Compound; System; Method; Remark; Result
non-crystalline Ga-Zn oxide of metal composition Ga:Zn = 5:1; "O atom (bonded to 3 Ga; 3.74 Å from the defect) at interstitial H (charge -1; as H on metal; nearest metals Ga at 1.6 Å, Ga at 2.7 Å, Ga at 3.2 Å, Ga at 3.2 Å and Zn at 3.4 Å)"; LAK on r²SCAN geometries; "such values missed their lab check; a learned potential made the glass; usually not the lowest form at this charge; includes a lasting rearrangement of the glass"; C_Q (e²qQ/h) of ¹⁷O 4.96 MHz
non-crystalline In-Zn oxide of metal composition In:Zn = 2:1; "O atom (neighbours Zn at 2.02 Å (which has 3 O), In at 2.16 Å (5 O), In at 2.20 Å (6 O), In at 2.24 Å (6 O); 3.2 Å from the defect) at interstitial H (charge -1; as H on metal; nearest metals Zn at 1.6 Å, Zn at 1.7 Å, In at 2.9 Å, In at 3.3 Å and Zn at 3.6 Å)"; LAK on r²SCAN geometries; "such values missed their lab check; a learned potential made the glass; usually not the lowest form at this charge; includes a lasting rearrangement of the glass"; "C_Q (e²qQ/h) of ¹⁷O -1.81 MHz; quadrupole asymmetry parameter η 0.70"